Calculations on a recoiling W atom in WS2 (2H polytype, bonded to 6 S, 150-atom cell at 0 K, at r2SCAN+rVV10's lattice, kicked about 3° off the line of one of its bonds, towards that neighbour, 3° from pointing at a bonded neighbour, 130° from the c axis, on a line that passes 0.1 Å from the S atom 2.4 Å ahead, one trajectory after a recoil of 27.1 eV) with r2SCAN molecular dynamics yield a number of surviving S vacancies of 1, a number of surviving W vacancies of 0.00, a number of surviving interstitials, off-site atoms and antisites of 3, a number of atoms relocated to another lattice site of their own species of 0.00 and a final PKA distance d_final from its starting site of 3.5 Å.